Simulation summary

| Compound | System | Functional | Harmonic wavenumber (64-site cell, one k-point) [cm-1] |
|---|---|---|---|
| Si | nitrogen-oxygen pair (N_i–O_i), charge +1, Cs symmetry, local vibrational mode: the 3rd highest of 6 | PBEsol at r2SCAN's lattice | 701 |